With B3LYP-D4/C-PCM with no outer waters, we obtain for aqueous [CoCl3(H2O)3] (octahedral, singlet) a shortest bond distance d(Co–Cl) of 2.235 Å, a longest bonded Co–Cl distance of 2.268 Å, a shortest cobalt–water bond length of 1.942 Å and a longest Co–water bond distance of 1.997 Å. Calculations on a Si-site vacancy in scandium monosilicide (ScSi) in Cmcm with r²SCAN (remark: this method missed its lab check on diffusion in compounds) yield a defect formation energy (effective), E_f^eff, for the on-stoichiometry crystal at 300 °C of 2.12 eV.